Ti substituting for Si at the (112)[1-10] symmetric tilt grain boundary in C11b WSi2, most stable site, one solute atom per 0.82 nm² by r²SCAN => nearest Si neighbor distance of the Ti solute 2.52 Å, nearest W neighbor distance of the Ti solute 2.66 Å, q_Bader of the Ti solute 1.34 e, Voronoi polyhedral volume of the Ti solute atom 16.8 Å3